Within optB86b-vdW, Ta3VW2C3 (P3m1) is found to have a formation energy of -0.42 eV per atom.
PrInSe2 (Amm2) was studied in PBEsol, where its volume equals 24.5 Å³ per atom.
WMoRhAl9 (P312) was studied in PBEsol (remark: without LO-TO splitting), where its highest zone-center phonon equals 384 cm⁻¹.
Within SCAN+rVV10, CsBaCO3F (P-6m2) is found to have a volume of 19.4 Å³ per atom.
Within r2SCAN+D3(BJ), Cs2NaAlBr6 (Fm-3m) (remark: doubtful) is found to have a hole mass (harmonic mean over directions) of 1.222 m_e.
ReFeB2 (Amm2) was studied in HSE06, where its density of states within about 0.2 eV of the Fermi level equals 0.332 states/eV per atom, its spin polarisation near the Fermi level equals -11.65 % and its largest spin moment on one atom equals 2.938 μB.
Within PET-OMat-S (machine-learned potential), Cu2InGaSe2Te2 (C2) is found to have a volume of 26.8 Å³ per atom.
NbMoRuPt (Pmmm) was studied in PBEsol (remark: without LO-TO splitting), where its highest zone-center phonon equals 234 cm⁻¹.